DFT results

HSE06 (relaxed in HSE06) + transition-state theory with r2SCAN prefactors gives H_i in a-In-Ga-O (In:Ga = 1:2) (180-atom supercell, sample 1) (remark: a learned potential made the glass; the activation energy is too high, to judge by measurements; the highest saddle's energy is only estimated) a log10 of the defect diffusion coefficient in cm²/s at 100 °C, with the Fermi level at the CBM and trapping at charge -1 of -20.5, a log10 of the defect diffusion coefficient in cm²/s at 200 °C, with the Fermi level at the CBM and trapping at charge -1 of -16.4, a log10 of the defect diffusion coefficient in cm²/s at 300 °C, with the Fermi level at the CBM and trapping at charge -1 of -13.7 and a log10 of the defect diffusion coefficient in cm²/s at 400 °C, with the Fermi level at the CBM and trapping at charge -1 of -11.8.